rSCAN predicts that Al₄Se₃SCl₄ [P3m1] (remark: doubtful: it includes the strain energy of another functional's geometry) has an excess enthalpy over a mechanical mixture of P3m1 AlSCl and P3m1 AlSeCl of 1.928 meV/atom.